RPBE run on Y₄Fe₃Al₁₆ (001) (P4/mmm) finished: N adsorption energy (RPBE) = -1.14 eV
RPBE run on TiNbB₂ (001) (Amm2) finished: N adsorption energy (RPBE) = -2.52 eV
RPBE run on PbNd₄Te₃ (Cmmm) finished: N adsorption energy (RPBE) = 0.27 eV
RPBE run on chalcopyrite MgSiAs₂ finished: N adsorption energy (RPBE) = 0.51 eV